When a film with its surfaces parallel to the (101) planes of Sc₃PdGa₂ (thickness ≈ 9 Å, indexed as {310} in the underlying cubic cell) is calculated with r2SCAN, the calculated band gap is 0.00 eV. We ran r2SCAN on Ge-site Sb (next to 2 Ge and 2 Sn) in orthorhombic Sn₃Ge₅C₂ in Imm2, #44 (substitution level 1/25) and found that its density of states within about 0.4 eV of the Fermi level is 0.179 states/eV per atom. We ran PBEsol on the (010) monoclinic In₂AlF₆ surface in C2/m, #12 (slab thickness = 10.8 Å) and found that its density of states within about 0.2 eV of the Fermi level is 0.061 states/eV per atom. When tetragonal Be₂Nd₂SiO₇ in P4̄2₁m, #113 is calculated with HISS, the calculated band gap is 6.81 eV.